B3 BeTe(111)A covered by face-centered cubic Au(111), coincidence cell 4 / r2SCAN+rVV10 / shortest interfacial contact distance 2.32 angstrom / interface dipole -0.780 eV
monoclinic ScNbO4(110) covered by tetragonal KAlF4(001), coincidence cell 2 / r2SCAN+rVV10 / interface separation energy 0.390 J/m² / shortest interfacial contact distance 2.33 angstrom / interface dipole -2.29 eV
AlBa on amorphous HfO2 / r2SCAN (remark: a learned potential made the glass) / Φm of the separated electrode 2.34 eV / unrelaxed interfacial separation energy per unit area 1.98 J/m²
Fm-3m NaI(100) on Aea2 Si2CN4(100) / r2SCAN+rVV10 / interface separation energy 0.466 J/m² / shortest interfacial contact distance 2.34 angstrom / interface dipole -0.987 eV
fcc Ni(111)/trigonal La2O3(0001) / r2SCAN+rVV10 with HSE06 band edges (remark: this method failed a lab check: a barrier's change between two metals on one substrate) / Schottky barrier Φn 1.52 eV / Schottky barrier Φp 3.75 eV
WSSe/MoTe2 van der Waals heterostructure / HSE06 with r2SCAN's spin-orbit shift / calculated energy gap of MoTe2 1.37 eV / calculated energy gap of WSSe 1.90 eV
Zn8TeSe2S5 in P1 / r2SCAN / cell volume per atom 21.4 Å³/atom
PtSe2/ZrS2 van der Waals heterostructure / r2SCAN+rVV10 with HSE06 band edges / conduction band discontinuity ΔEc (positive if higher in PtSe2) 0.821 eV
tetragonal BaTiO3(110) covered by orthorhombic Na2S5(110) / r2SCAN+rVV10 / interface separation energy 0.593 J/m² / shortest interfacial contact distance 2.30 angstrom / interface dipole -0.347 eV
cubic InP(110) covered by tetragonal WSi2(101) / r2SCAN+rVV10 (remark: this method failed a lab check: work of separation) / interface separation energy 1.69 J/m²
Nd2PtSi3 in P6_222 / r2SCAN / formation energy per atom -1.09 eV per atom
interface of HgCdTe (Hg content 68.75%) with Zn0.1875Cd0.625Mg0.1875Te, coherently strained to (001)-oriented CdTe / HSE06 + spin-orbit coupling / conduction band discontinuity ΔEc (positive if higher in Zn0.1875Cd0.625Mg0.1875Te) 1.02 eV / valence band discontinuity ΔEv (positive if higher in Hg0.6875Cd0.3125Te) 0.432 eV / calculated energy gap of Hg0.6875Cd0.3125Te 0.105 eV / calculated energy gap of Zn0.1875Cd0.625Mg0.1875Te 1.56 eV